DFT results

## Hg3Cd3SSe5 (P3m1, No. 156)
PBE results
remark: doubtful
Voigt–Reuss–Hill shear modulus: 12.86 GPa
VRH-averaged elastic modulus E: 35.18 GPa
elastic stiffness c11: 61.81 GPa
elastic stiffness c12: 40.47 GPa
elastic stiffness c13: 30.41 GPa
elastic stiffness c33: 73.92 GPa

## cubic BaTiO3 (Pm-3m), +3% uniaxial strain along [111], other dimensions held
PET-OMAD-S (machine-learned potential) results
energy relative to the unstrained structure: 11.17 meV atom⁻¹
σ (uniaxial, tension positive): 9.219 GPa

## GaP (Pa-3, No. 205)
GFN1-xTB (tight binding) results
empirical Vickers hardness estimate: 6.000 GPa
polycrystalline P-wave velocity: 5.411 km/s
polycrystalline transverse sound velocity: 3.157 km/s
θ_D^el: 378.0 K
experimental value: GaP (F-43m): longitudinal speed of sound 6.3 km/s, transverse speed of sound 3.75 km/s; GaP (zincblende, F-43m): hardness 940 kgf/mm², Debye temperature 456 K

## AgO4I (I-42m, No. 121), (001) plane strained biaxially by +0.8%
PBE+D3(BJ) results
energy relative to the unstrained structure: 0.375 meV atom⁻¹
average in-plane normal stress (+ tensile, − compressive): 0.507 GPa

## Co2Fe3 (I4/mmm, No. 139), +2.25% (001) biaxial strain, out-of-plane dimension fixed
PBE results
density of states within about 0.2 eV of the Fermi energy: 0.593 states/eV per atom
spin polarization P close to the Fermi level: -51.47 %
largest single-site spin moment (m_max): 2.830 μ_B

## Ti2ZrBa3O9 (P4/mmm, No. 123)
optB88-vdW results
direction-averaged hole mass m_h (harmonic mean): 1.256 m_0

## MgGeN2 (P3m1, No. 156)
PET-OMat-S (machine-learned potential) results
remark: without LO-TO splitting
highest Γ-point phonon frequency: 787 1/cm

## In2AlAs3 (Cc)
HSE06@PBE results
computed minimum vertical band gap: 1.054 eV